amorphous In-Ga mixed oxide with a molar In-to-Ga ratio of 1:1, O atom (bonded to 2 In and 1 Ga; 3.56 Å from the defect) at an O vacancy (charge +2; the missing O was bonded to 4 In; nearest metals In at 2.1 Å, In at 2.2 Å, In at 2.2 Å, In at 2.2 Å and Ga at 3.4 Å) by r2SCAN meta-GGA (remark: such values missed their lab check; a learned potential made the glass) → quadrupole coupling C_Q of ¹⁷O 6.22 MHz, field-gradient asymmetry η 0.79
reaction 1/2 [NiCl2]2(g) + 5 SiH2Cl2(g) → NiSi(s) + 4 SiHCl3(g) + 3 H2(g) by optB88-vdW//rev-vdW-DF2 (remark: this method missed its lab check, putting depositions too far uphill) → electronic reaction energy -3.54 eV, reaction free energy with each gas at 1 bar (200 °C) -3.96 eV, reaction free energy with each gas at 1 bar (300 °C) -4.02 eV, reaction free energy with each gas at 1 bar (400 °C) -4.09 eV
loss of the acetylacetonate ligand from Rh(acac)(CO)2* to give Rh(CO)2* + acac* on Rh(111) bearing 11.4 preadsorbed Al per nm², 1.57 nm² cell, acac: acetylacetonate by rev-vdW-DF2 (remark: this method missed its lab check on clean surfaces' barriers; the layer has a lower arrangement that the search missed; the barrier may be far too high, as the path may not begin at the reactant's lowest pose; the surface itself rearranges; the layer rearranges into a higher form than its reference, and a lower one may exist; the search may have missed a lower arrangement of the layer) → energy of the transition state relative to the gas-phase reactant -3.69 eV
wurtzite gallium nitride, nearest-neighbor Mn_{Ga}–Sc_{Ga} pair, charge -1, spin 5/2, about Cs symmetry, nucleus: Sc with 4 N at 2.02 to 2.07 Å, part of the defect, 3.2 Å from the atom with the most spin by PBEsol on HSE06 geometries (remark: not checked against measurements) → quadrupole coupling eQVzz/h of ⁴⁵Sc 7.94 MHz
monoclinic HfO2(-111), initially bare, with 10.7 HBr per nm² added, recoil ejection of H3O from the surface, one trajectory at 0 K in a 1.31 nm² cell, H3O (no covalent bonds to the surface, O 1.57 Å under the highest atom) recoiling as a whole along the outward normal with 6.125 eV by r2SCAN molecular dynamics → force pulling the H3O back (at 50.57 fs) 0.73 eV/Å, force pulling the H3O back (at 58.52 fs) 0.63 eV/Å, force pulling the H3O back (at 68.17 fs) 0.60 eV/Å, force pulling the H3O back (at 76.78 fs) 0.54 eV/Å
the reaction Ti(CH3)* → Ti* + CH3* on Si/Ti-terminated Ti5Si3(0001) by r2SCAN+rVV10//rev-vdW-DF2 (remark: the same calculation in rev-vdW-DF2 missed its lab check; run without spin, with rev-vdW-DF2's change with spin added; the program warned about an electronic state) → activation barrier from the adsorbed reactant 0.76 eV
aqueous-phase Si–N bond breaking by HF in silicon nitride modeled by the Si(OH)3-NHSiH3 cluster, with 1 more explicit water and 1 M etchant, adduct-forming associative path by DLPNO-CCSD(T)/CBS//B3LYP-D4 plus ωB97M-V/SMD solvation (remark: this method missed its lab check; the change with temperature is unreliable; ωB97M-V's Si-N barriers are far below those from measured etch rates) → log10 of the Eyring rate per bond in s⁻¹ (80 °C, 1 mol/L of etchant) 1.1
beta-Ga2O3 in C2/m, Mg on Ga's site next to interstitial Ga, charge 0, on the Ga site with 6 O at 1.94 to 2.08 Å by r2SCAN meta-GGA (remark: such values missed their lab check) → initial-state O 1s binding-energy shift from the perfect crystal (one atom 1.6 Å from the defect's centre) 0.57 eV, initial-state O 1s binding-energy shift from the perfect crystal (one atom 1.7 Å from the defect's centre) 0.57 eV, initial-state O 1s binding-energy shift from the perfect crystal (one atom 2.0 Å from the defect's centre) -0.73 eV, initial-state O 1s binding-energy shift from the perfect crystal (one atom 2.7 Å from the defect's centre, the lower in value of 2 sorts there) -0.67 eV, initial-state O 1s binding-energy shift from the perfect crystal (mean over 2 atoms 2.7 Å from the defect's centre, the higher in value of 2 sorts there) -0.29 eV, initial-state O 1s binding-energy shift from the perfect crystal (one atom 3.0 Å from the defect's centre) -0.44 eV
missing oxygen atom in amorphous In-Ga-Zn oxide with In, Ga and Zn in the atomic ratio 4:2:3, number of atoms: 168, sample index: 6 by HISS + transition-state theory with r2SCAN prefactors (remark: a learned potential made the glass; not checked against measurements; corrected for the glass's own relaxation) → log10 of the defect's diffusivity in cm²/s (charge +2, at 100 °C) -17.8
InGaZnO4 (amorphous, 6.9 surface OH per nm²), B atom (in BClHO; bonded to O and Cl, and to O of the surface) of the adsorbed product of the step O-BCl2* + H2O → O-BCl(OH)* + HCl (earlier: BCl3 binds at O-H and loses Cl as HCl), coverage 0.86 × 10¹⁴ cm⁻² by r2SCAN ΔSCF on r2SCAN+rVV10 geometries (remark: not checked against measurements; one small patch, and a learned potential made the glass; the surface is metastable, as it has a lower form; the product may have lower forms) → core-level B 1s binding-energy shift (relative to B bonded to 3 Cl in gaseous BCl3) -3.17 eV, initial-state part of the B 1s shift (relative to B bonded to 3 Cl in gaseous BCl3) -2.67 eV, final-state (screening) part of the B 1s shift (relative to B bonded to 3 Cl in gaseous BCl3) -0.50 eV
amorphous In-Ga-Zn-O (In:Ga:Zn = 2:1:3), O atom (bonded to 1 In and 2 Zn; 3.77 Å from the defect) at an O vacancy (charge +2; the missing O was bonded to 1 Ga and 2 Zn; nearest metals Zn at 2.0 Å, Ga at 2.4 Å, Zn at 2.7 Å, Zn at 2.8 Å and Ga at 3.3 Å) by LAK on r2SCAN geometries (remark: such values missed their lab check; a learned potential made the glass; includes a lasting rearrangement of the glass) → quadrupole coupling C_Q of ¹⁷O 3.95 MHz
Mo–O bond cleavage in MoO2(OH)-OMoO2OH (a cluster model of MoO3) by HCl in aqueous solution, 1 M pre-complexed etchant, +3 explicit H2O, new metal-ligand bond forms first by LC-ωPBE-D3(BJ)/SMD//B3LYP-D4 (remark: this method missed its lab check; the change with temperature is unreliable; the metal has fewer neighbors than in many solids, so may react far more easily than its film; the metal may hold too few waters; ωB97M-V's barriers on metals are below measured ones; forms with a further bridge, which can be much lower, were left out) → log10 of the Eyring rate per bond in s⁻¹ (80 °C, 1 mol/L of preassociated etchant) 6.3
wurtzite zinc oxide in P63mc, No. 186, nearest-neighbor Cu_{Zn}–v_{Zn} pair, total magnetic moment 2 μB for q = -1 and 1 μB for q = -2, metastable configuration at q = -1 by DD-r2SCAN (remark: the carrier changes its orbital on the way; from an extrapolated curve; such barriers missed their lab check, and real ones can be far lower) → classical capture barrier from the configuration-coordinate curves (hole capture at charge -2) 0.29 eV
elementary step SiH3CH3* → SiH2CH3* + H* on the Cp-precovered (4.0 per nm²) Si-terminated CoSi2(111) surface, 1.49 nm² surface supercell by r2SCAN+rVV10//rev-vdW-DF2 (remark: the same calculation in rev-vdW-DF2 missed its lab check on clean surfaces' barriers; the layer has a lower arrangement that the search missed; the barrier may be too high, as the path starts above the reactants' lowest state; the saddle is mainly another motion than the bond's breaking; the clean surface's cell may differ in width; it binds differently on the clean surface) → energy of the transition state less that on the clean surface, both relative to the gas 0.93 eV
oxidation of the Ge-Ge bond of cluster-model germanium, GeH2(OH)-GeH3, by H2O2 with added NH3 in water, +3 explicit H2O, [preassociated etchant] = 1 M, one-step oxidation by ωB97M-V/C-PCM//B3LYP-D4 (remark: this method missed its lab check) → Gibbs energy of the reactant complex relative to the separated reactants (25 °C) 29.8 kJ/mol, Gibbs energy of the transition state relative to the separated reactants (2 Ge-O bonds form, Ge-Ge breaks, O-O breaks and H transfer, 25 °C) 109.0 kJ/mol, Gibbs energy of the product complex relative to the separated reactants (25 °C) -345.8 kJ/mol
amorphous In-Zn oxide (In:Zn = 1:1), Zn atom (neighbours O at 1.89, 1.97 and 2.06 Å; H at 1.60 Å; nearest metal Zn at 2.80 Å; 1.6 Å from the defect) at interstitial H (charge -1; as H on metal; nearest metals Zn at 1.6 Å, In at 2.0 Å, Zn at 2.4 Å, Zn at 2.7 Å and Zn at 3.1 Å) by r2SCAN meta-GGA (remark: such values missed their lab check; a learned potential made the glass; usually not the lowest form at this charge; includes a lasting rearrangement of the glass; the sign means little, as η is near 1) → quadrupole coupling C_Q of ⁶⁷Zn -19.0 MHz, field-gradient asymmetry η 0.95